Calculated properties

[r²SCAN] O3 Si1 Sr1 (P-1, triclinic), at 300 K: 3rd-order/2nd-order force ratio in percent for thermal displacements with classical statistics = 14, four-phonon percentage of the total scattering rate of heat-carrying phonons = 6, tunnelling contribution as a percentage of thermal conductivity = 13